Computed values

formula & space group & system & functional & remark & result & experiment \\
\hline
Sc$_3$Pd$_2$Al$_2$Ga$_2$ & Pm & - & LDA & - & density of states within about 0.4 eV of the Fermi energy 0.596 states/eV per atom & - \\
In$_3$GaP$_2$Sb$_2$ & R3m & $\mathrm{Ge_{Ga}}$ center, 1 of 4 replaced & r²SCAN+SOC & - & density of states within about 0.4 eV of the Fermi energy 0.127 states/eV per atom & - \\
C15 ScAl$_2$ & Fd$\bar{3}$m & $\mathrm{C_{i}}^{0}$ center, 24-atom simulation cell & r2SCAN & - & density of states within about 0.4 eV of the Fermi energy 0.442 states/eV per atom & - \\
Sr$_4$PdZn$_3$ & Pmm2 & $\mathrm{V_{Sr}}^{0}$ center (next to 4 Pd, 6 Sr and 3 Zn), 32-atom simulation cell & PBEsol & - & density of states within about 0.4 eV of the Fermi energy 0.664 states/eV per atom & - \\
Z-phase TaCrN & - & - & SCAN+rVV10 & - & density of states within about 0.4 eV of the Fermi energy 0.333 states/eV per atom & - \\
Ta$_5$Ni$_4$P$_4$ & P$\bar{1}$ & - & HSE06 & - & density of states within about 0.4 eV of the Fermi energy 0.258 states/eV per atom & - \\
Y$_6$Ni$_6$Al$_2$Ga & Immm & - & PBEsol & - & density of states within about 0.4 eV of the Fermi energy 0.785 states/eV per atom; E$_{mix}$ (ref. Y$_2$Ni$_2$Ga and Y$_2$Ni$_2$Al, both Immm) -0.230 meV per atom & - \\
Ti$_3$WAl$_2$ & P4/mmm & - & HSE12s & - & density of states within about 0.4 eV of the Fermi energy 0.455 states/eV per atom & - \\
HfZrVSe$_6$ & R3 & - & r²SCAN+D3(BJ) & doubtful & density of states within about 0.4 eV of the Fermi energy 0.370 states/eV per atom & - \\
Sc$_4$Pt$_2$CuZn & C2/m & - & r²SCAN+SOC & - & density of states within about 0.4 eV of the Fermi energy 0.556 states/eV per atom & - \\
CaPtSiGe$_2$ & I4mm & $\mathrm{Sc_{Ca}}$ center, 1 of 5 replaced & HISS & - & density of states within about 0.4 eV of the Fermi energy 0.243 states/eV per atom & - \\
beta-molybdenum diboride & R$\bar{3}$m & $\mathrm{Na_{Mo}}$ center, 1 of 8 replaced & TM & - & density of states within about 0.4 eV of the Fermi energy 0.257 states/eV per atom & - \\
YZr4N4 & I4/m & O substituting for N, 1 in 16 & PBEsol & - & density of states within about 0.4 eV of the Fermi energy 0.349 states/eV per atom & - \\
ScPd$_2$Ni & P4/mmm & $\mathrm{V_{Ni}}^{0}$ center, 32-atom simulation cell & HSE06 & doubtful: the cells may be in different spin or electronic states, so their differences needn't come from the stated change & density of states within about 0.4 eV of the Fermi energy 0.329 states/eV per atom; spin polarisation near the Fermi level -21.17 %; total spin magnetic moment of the cell 2.376 μB; highest spin magnetic moment among all atomic sites 0.948 μB & - \\
Ga$_4$Al$_4$N$_5$As$_3$ & Cm & - & TM & - & density of states within about 0.4 eV of the Fermi energy 0.076 states/eV per atom & - \\
TiSn$_3$NbS$_{10}$ & P3m1 & - & r2SCAN & - & density of states within about 0.4 eV of the Fermi energy 0.216 states/eV per atom & - \\
cubic SRO & Pm$\bar{3}$m & - & LDA & - & density of states within about 0.4 eV of the Fermi energy 0.720 states/eV per atom; spin polarisation near the Fermi level 3.63 %; highest spin magnetic moment among all atomic sites 0.604 μB & SrRuO3 (perovskite, Pnma): ordered moment 1.4 μB (for Ru, neutron diffraction) \\
SnGe$_{15}$ & P$\bar{4}$2m & - & r2SCAN & - & density of states within about 0.4 eV of the Fermi energy 0.028 states/eV per atom & - \\
Ta$_4$NbW$_{11}$ & P$\bar{4}$m2 & - & SG4 & - & density of states within about 0.4 eV of the Fermi energy 0.466 states/eV per atom & - \\
β1-Cu$_3$Al & Fm$\bar{3}$m & $\mathrm{Cd_{Al}}$ center, 12.5% Cd doping & vdW-DF-C09 & - & density of states within about 0.4 eV of the Fermi energy 0.267 states/eV per atom & - \\
SrPtZn & P63/mmc & - & HSE12s & doubtful & density of states within about 0.4 eV of the Fermi energy 0.298 states/eV per atom & - \\
BaMnP & P4/nmm & $\mathrm{As_{P}}$ center, 1 of 8 replaced & BEEF-vdW & - & density of states within about 0.4 eV of the Fermi energy 0.726 states/eV per atom; spin polarisation near the Fermi level -23.60 %; total spin magnetic moment of the cell 12.4 μB; highest spin magnetic moment among all atomic sites 1.648 μB & - \\
Hf$_3$ZrRu$_4$ & Pmmm & $\mathrm{V_{Ru}}^{0}$ center (next to 8 Hf), 32-atom simulation cell & PBEsol & - & density of states within about 0.4 eV of the Fermi energy 0.324 states/eV per atom & - \\
Cs$_2$HgF$_6$ & Fm$\bar{3}$m & $\mathrm{V_{F}}^{0}$ center, 36-atom simulation cell & PBEsol & - & density of states within about 0.4 eV of the Fermi energy 0.604 states/eV per atom & - \\